reaction cyclo[C(CH3)(SiCl2)CHCHCHCH]* → (MeCp)* + SiCl2* on Si-terminated ZrSi2(021) (axes c < a < b) by harmonic transition-state theory on r2SCAN+rVV10//rev-vdW-DF2 (remark: the same calculation in rev-vdW-DF2 missed its lab check on barriers) -> log10 k_fwd (s⁻¹) at 200 °C 3.3, log10 k_fwd (s⁻¹) at 300 °C 5.1, log10 k_fwd (s⁻¹) at 400 °C 6.3, lg(k_rev/s⁻¹) at 300 °C, site-normalised, unit coverages -1.2
Si, substitutional Zn dopant, charge 0, spin 1, about C3v symmetry, nucleus: Zn with 4 Si at 2.34 to 2.45 Å, part of the defect and with the most spin by DD-PBE0 on HSE06 geometries (remark: the ground state is unsure; sensitive to the k-mesh) -> Voronoi atomic spin population ρ 0.210 electrons
amorphous In-Ga-Zn-O (In:Ga:Zn = 5:1:3), O atom (of a hydroxyl; neighbours Zn at 2.03 Å (which has 4 O), Zn at 2.08 Å (4 O), In at 2.28 Å (6 O); H at 0.996 Å; 1.0 Å from the defect) at interstitial H (charge +1; as a hydroxyl; nearest metals Zn at 2.3 Å, Zn at 2.6 Å, In at 2.6 Å, In at 2.6 Å and Ga at 2.8 Å), 1 eV broadening, energy scale calibrated to ZnO's measured peak by r2SCAN with a full core hole (remark: such values missed their lab check; a learned potential made the glass) -> O K-edge onset energy (σ = 0.25 Mb) 533.70 eV, normalized first moment of the O K-edge XAS spectrum over 528–548 eV 539.24 eV, photon energy at the only peak of the oxygen K-edge X-ray absorption spectrum 538.6 eV
borophosphosilicate glass (Si28B6P4O75, B:P:Si = 3:2:14), reaction B-O + NH3 → B-NH2 + H-O of one molecule with one B-O bond, at one 1.36 Å bond picked as typical, with the attacked B bonded to 3 O, and the leaving O to 1 B and 1 Si at an angle of 127° to the bond, at the transition state by r2SCAN+rVV10 (remark: the glass is a bond-switching model) -> q_Bader(attacked B) 2.41 e, leaving O Bader charge -1.52 e, net Bader charge on the reacting molecule's N -1.52 e, Bader effective charge of the H atom that undergoes transfer 0.62 e
electron-induced dipolar dissociation of gaseous WO(OH) into O⁻ and W(OH)⁺ by CCSD(T)//ωB97X-D3(BJ) (remark: not checked against measurements) -> thermochemical threshold at 0 K 13.69 eV
hydroxylated monoclinic HfO2(-111), with 2.3 terminal OH and 2.3 bridging OH per nm², surface O atom (bonded to H and Hf, and to Zn of the adsorbate; 0.1 Å above the adsorbate-free surface's top heavy atom) beside the adsorbed product of the step O-H* + ZnEt2 → O-ZnEt* + C2H6, coverage 0.76 per nm² by r2SCAN ΔSCF on r2SCAN+rVV10 geometries (remark: its lab check passed, but had no case like this; the product may have lower forms) -> O 1s XPS peak position on a binding-energy scale zeroed at the adsorbate-free surface's vacuum level and calibrated with one measured line 536.41 eV, EB(O 1s) − EB(substrate O 1s) 1.21 eV, initial-state O 1s chemical shift referenced to the substrate signal 0.20 eV, final-state relaxation term in BE(O 1s) − BE(substrate O 1s) 1.01 eV
amorphous In-Ga-Zn oxide (In:Ga:Zn = 1:3:2), Zn atom (bonded to 4 O; 2.46 Å from the defect) at interstitial H (charge +1; as a hydroxyl; nearest metals Zn at 2.5 Å, In at 2.5 Å, Ga at 2.5 Å, Zn at 2.6 Å and In at 2.7 Å) by LAK on r2SCAN geometries (remark: such values missed their lab check; a learned potential made the glass) -> QCC C_Q for Zn-67 49.2 MHz
bare, unpassivated (110) NiAl, F atom (bonded to Si; one of 2 alike) of intact adsorbed SiF4, coverage 1.08 per nm² by r2SCAN ΔSCF on r2SCAN+rVV10 geometries (remark: not checked against measurements; partly dissociated, with a bond stretched by over 18%) -> F 1s binding energy plus the adsorbate-free surface's work function minus the 1s binding energy of F bonded to Si in gaseous SiF4 -4.01 eV, initial-state contribution to the F 1s core-level shift relative to F bonded to Si in gas-phase SiF4, with the work function of the adsorbate-free surface added -1.31 eV, F 1s BE shift due to final-state effects, referenced to F bound to Si in SiF4 vapor (WF of the adsorbate-free surface added to the BE) -2.70 eV